r2SCAN+U predicts that cesium cobalt iron fluoride (CsCoFeF7) (P4mm) has a volume of 15.6 Å³/atom.
DFT-r2SCAN predicts that LuRh3Tl2 (P-3m1) has a volume of 17.7 Å³/atom.
DFT-r2SCAN predicts that sodium lithium antimonide (Na2LiSb) (P63/mmc) has a volume of 25.7 Å³/atom.
DFT-PBE gives K2S3O10 (C2) a volume of 19.7 Å³/atom.